Computed values

Within DFT (r2SCAN), lithium aluminate (#122) is found to have a wavenumber of the lowest-lying optical phonon at the Brillouin zone centre (negative if imaginary) of 304.4 1/cm, an average electronic part of the relative permittivity of 2.680, a directionally averaged long-wavelength refractive index of 1.637 and a linear birefringence (e-ray index minus o-ray index) of 0.018. Measurements on LiAlO2 (phase not stated) find a refractive index of 1.6223 (at 589 nm, middle principal value).
Within DFT (r2SCAN), indium sulfide (#167) ((10-10) in-plane biaxial strain of +1%) is found to have a wavenumber of the lowest-lying optical phonon at the Brillouin zone centre (negative if imaginary) of 63.69 1/cm.
ZrVRu2 (#123) was studied in DFT-PBEsol, where its wavenumber of the lowest-lying optical phonon at the Brillouin zone centre (negative if imaginary) equals 125.6 1/cm.
Within DFT-PBEsol, NiAs-type TiSe (P63/mmc) (+2% biaxial strain in the (11-20) plane) is found to have a wavenumber of the lowest-lying optical phonon at the Brillouin zone centre (negative if imaginary) of 165.5 1/cm.
Ba3NiO4 (#167) (uniaxially strained by -1.2% along [11-20]) was studied in hybrid DFT (HSE06), where its wavenumber of the lowest-lying optical phonon at the Brillouin zone centre (negative if imaginary) equals -687.4 1/cm.
Within rVV10, HfPt2Te6 (#148) is found to have a wavenumber of the lowest-lying optical phonon at the Brillouin zone centre (negative if imaginary) of -50.19 1/cm.
Within PBE0, Li2MgBr4 (#65) (+0.75% [100]/[001] shear strain) is found to have a wavenumber of the lowest-lying optical phonon at the Brillouin zone centre (negative if imaginary) of 61.45 1/cm.
Sc2AgAl (P4/mmm) (on the lattice of Sc2CuAl) was studied in DFT-PBEsol, where its wavenumber of the lowest-lying optical phonon at the Brillouin zone centre (negative if imaginary) equals 137.1 1/cm.
ZnSnSb2 (I-42d) (+3.6% biaxial strain in the (001) plane) was studied in PET-OMAD-S (machine-learned potential), where its wavenumber of the lowest-lying optical phonon at the Brillouin zone centre (negative if imaginary) equals 41.68 1/cm.
Cd2Hg2S3Se (#38) was studied in DFT (r2SCAN), where its wavenumber of the lowest-lying optical phonon at the Brillouin zone centre (negative if imaginary) equals 20.58 1/cm, its average lattice thermal conductivity at 300 K equals 1.264 W/m·K and its lattice thermal conductivity (κxx + κyy + κzz)/3 at 300 K with one isotope per element equals 1.274 W/m·K.
Within DFT (r2SCAN), K2MgGeO4 (#82) is found to have a wavenumber of the lowest-lying optical phonon at the Brillouin zone centre (negative if imaginary) of 92.63 1/cm, an average electronic part of the relative permittivity of 2.660, a directionally averaged long-wavelength refractive index of 1.631 and a linear birefringence (e-ray index minus o-ray index) of -0.011.
Within DFT (r2SCAN), CdHgSeTe (Pm) (-1.6% uniaxial strain along [001]) is found to have a wavenumber of the lowest-lying optical phonon at the Brillouin zone centre (negative if imaginary) of 15.84 1/cm.
NbTi3Sb2P2 (P3m1) was studied in DFT-PBEsol, where its wavenumber of the lowest-lying optical phonon at the Brillouin zone centre (negative if imaginary) equals 99.83 1/cm.
AlLa2Y (#99) was studied in DFT-PBEsol, where its wavenumber of the lowest-lying optical phonon at the Brillouin zone centre (negative if imaginary) equals 64.75 1/cm.
Within DFT-PBEsol, RbNaMgO2 (#15) (+3% (001) biaxial strain, out-of-plane dimension fixed) is found to have a wavenumber of the lowest-lying optical phonon at the Brillouin zone centre (negative if imaginary) of 45.35 1/cm, an average electronic part of the relative permittivity of 3.104 and a directionally averaged long-wavelength refractive index of 1.762.
ScIn3Se4Te2 (#8) was studied in r2SCAN+D3(BJ), where its wavenumber of the lowest-lying optical phonon at the Brillouin zone centre (negative if imaginary) equals 26.43 1/cm.
perovskite lanthanum lutetium oxide (uniaxially strained by -1% along [100]) was studied in DFT-PBEsol, where its wavenumber of the lowest-lying optical phonon at the Brillouin zone centre (negative if imaginary) equals 71.37 1/cm, its average electronic part of the relative permittivity equals 4.783 and its directionally averaged long-wavelength refractive index equals 2.187.
ZnSnBi2 (#122) was studied in HISS, where its wavenumber of the lowest-lying optical phonon at the Brillouin zone centre (negative if imaginary) equals 35.51 1/cm.
wurtzite BP (P63mc) (-3.6% uniaxial strain along [0001]) was studied in DFT (LDA), where its wavenumber of the lowest-lying optical phonon at the Brillouin zone centre (negative if imaginary) equals 198.5 1/cm, its average electronic part of the relative permittivity equals 9.155, its directionally averaged long-wavelength refractive index equals 3.026 and its linear birefringence (e-ray index minus o-ray index) equals 0.026. As measured, unstrained BP (zincblende, F-43m) has an electronic permittivity of 8.6 and a refractive index of 3.1 (visible range).
C2H3AgClN (#11) (at p = 4.5 GPa) was studied in r2SCAN+D3(BJ), where its wavenumber of the lowest-lying optical phonon at the Brillouin zone centre (negative if imaginary) equals 37.09 1/cm.
ordered In0.5Ga0.5N (#166) (at p = 6 GPa) was studied in DFT (r2SCAN) (remark: doubtful: the pseudopotential, basis or grid may have caused an error), where its wavenumber of the lowest-lying optical phonon at the Brillouin zone centre (negative if imaginary) equals 132.6 1/cm.
Sc2RuAgC (#123) was studied in SevenNet-0 (machine-learned potential), where its wavenumber of the lowest-lying optical phonon at the Brillouin zone centre (negative if imaginary) equals -105.9 1/cm.
ordered Sn0.5Si0.125Ge0.375 (#25) (+4.5% [001]/[100] shear strain) was studied in PET-MAD-S 1.6 (machine-learned potential), where its wavenumber of the lowest-lying optical phonon at the Brillouin zone centre (negative if imaginary) equals 39.21 1/cm.
NaLaHgBr6 (P312) (at 1 GPa) was studied in SevenNet-0 (machine-learned potential), where its wavenumber of the lowest-lying optical phonon at the Brillouin zone centre (negative if imaginary) equals 28.56 1/cm.